DFT results

- orthorhombic Al$_3$Ag$_7$ (Pmm2, no. 25): DFT-r2SCAN reflectance at a wavelength of 450 nm 80 %, reflectance at a wavelength of 550 nm 79 %, reflectance at a wavelength of 633 nm 80 %, reflectance at a wavelength of 650 nm 79 %
- tetragonal Al$_4$Zn$_3$AuLa$_2$ (P-4m2, no. 115): DFT-r2SCAN reflectance at a wavelength of 450 nm 54 %, reflectance at a wavelength of 550 nm 57 %, reflectance at a wavelength of 633 nm 58 %, reflectance at a wavelength of 650 nm 57 %